Task: estimate the r²SCAN result for V4CrMn5 (space group P4/mmm).
Answer: absorption cross section per particle volume (C$_{abs}$/V) for a small sphere immersed in water, 400 to 700 nm 11 μm²/μm³ and absorption cross section per particle volume (C$_{abs}$/V) for a small sphere immersed in water, 700 to 1350 nm 5.8 μm²/μm³

Task: estimate the r²SCAN result for V$_{2}$CoRh$_{3}$ (space group Cmmm, No. 65).
Answer: absorption cross section per particle volume (C$_{abs}$/V) for a small sphere immersed in water, 400 to 700 nm 7.5 μm²/μm³ and absorption cross section per particle volume (C$_{abs}$/V) for a small sphere immersed in water, 700 to 1350 nm 2.5 μm²/μm³

Task: estimate the r²SCAN result for Ti$_{6}$PtSe$_{2}$ (space group P$\bar{6}$2m, No. 189).
Answer: absorption cross section per particle volume (C$_{abs}$/V) for a small sphere immersed in water, 400 to 700 nm 13 μm²/μm³ and absorption cross section per particle volume (C$_{abs}$/V) for a small sphere immersed in water, 700 to 1350 nm 3.7 μm²/μm³

Q: What does r²SCAN give for Mo3Rh3Pd2 (space group Immm)?
A: The absorption cross section per particle volume (C$_{abs}$/V) for a small sphere immersed in water, 400 to 700 nm is 6.9 μm²/μm³ and the absorption cross section per particle volume (C$_{abs}$/V) for a small sphere immersed in water, 700 to 1350 nm is 2.6 μm²/μm³.

Q: What does r²SCAN give for Sr2Cu4InSn3 (space group P-4m2)?
A: The absorption cross section per particle volume (C$_{abs}$/V) for a small sphere immersed in water, 400 to 700 nm is 25 μm²/μm³ and the absorption cross section per particle volume (C$_{abs}$/V) for a small sphere immersed in water, 700 to 1350 nm is 6.0 μm²/μm³.

Task: estimate the r²SCAN result for LiAcPt2In (space group I-4m2).
Answer: absorption cross section per particle volume (C$_{abs}$/V) for a small sphere immersed in water, 400 to 700 nm 22 μm²/μm³ and absorption cross section per particle volume (C$_{abs}$/V) for a small sphere immersed in water, 700 to 1350 nm 4.9 μm²/μm³

Q: What does r²SCAN give for Ti$_{4}$C$_{3}$Sb (space group P6$_{3}$/mmc, No. 194)?
A: The absorption cross section per particle volume (C$_{abs}$/V) for a small sphere immersed in water, 400 to 700 nm is 14 μm²/μm³ and the absorption cross section per particle volume (C$_{abs}$/V) for a small sphere immersed in water, 700 to 1350 nm is 5.6 μm²/μm³.

Q: What does r²SCAN give for Mg$_{2}$Cu$_{2}$Al$_{3}$ (space group C2/m, No. 12)?
A: The absorption cross section per particle volume (C$_{abs}$/V) for a small sphere immersed in water, 400 to 700 nm is 10 μm²/μm³ and the absorption cross section per particle volume (C$_{abs}$/V) for a small sphere immersed in water, 700 to 1350 nm is 3.8 μm²/μm³.

Q: What does r²SCAN give for Y$_{3}$Zn$_{8}$In (space group R3m, No. 160)?
A: The absorption cross section per particle volume (C$_{abs}$/V) for a small sphere immersed in water, 400 to 700 nm is 18 μm²/μm³ and the absorption cross section per particle volume (C$_{abs}$/V) for a small sphere immersed in water, 700 to 1350 nm is 3.3 μm²/μm³.

Q: What does r²SCAN give for Pd$_{3}$Pt$_{2}$Zn$_{3}$ (space group Immm, No. 71)?
A: The absorption cross section per particle volume (C$_{abs}$/V) for a small sphere immersed in water, 400 to 700 nm is 18 μm²/μm³ and the absorption cross section per particle volume (C$_{abs}$/V) for a small sphere immersed in water, 700 to 1350 nm is 5.2 μm²/μm³.

Task: estimate the r2SCAN+rVV10 result for Hg$_{2}$GePo$_{4}$ (space group I$\bar{4}$, No. 82).
Answer: absorption cross section per particle volume (C$_{abs}$/V) for a small sphere immersed in water, 400 to 700 nm 13 μm²/μm³ and absorption cross section per particle volume (C$_{abs}$/V) for a small sphere immersed in water, 700 to 1350 nm 3.2 μm²/μm³

Task: estimate the r2SCAN+rVV10 result for BaAu$_{3}$Sb (space group Cmcm, No. 63).
Answer: absorption cross section per particle volume (C$_{abs}$/V) for a small sphere immersed in water, 400 to 700 nm 21 μm²/μm³ and absorption cross section per particle volume (C$_{abs}$/V) for a small sphere immersed in water, 700 to 1350 nm 4.9 μm²/μm³